We ran r2SCAN+rVV10 on P63/mmc Ti2GaC(0001) on C2/c Ta2O5(110) and found that its shortest distance across is 1.88 Å and its interface dipole is 1.36 eV.
When CuCrO2(1-102) with a PdAs2(100) overlayer is calculated with r2SCAN+rVV10, the shortest distance across is 2.53 Å and the interface dipole is 0.60 eV.
When hexagonal CdSe(11-20) with a LaTe(100) overlayer is calculated with r2SCAN+rVV10, the shortest distance across is 2.92 Å and the interface dipole is -1.60 eV.
When YF3(010) with a RuO2(100) overlayer is calculated with r2SCAN+rVV10, the shortest distance across is 2.07 Å and the interface dipole is -0.32 eV.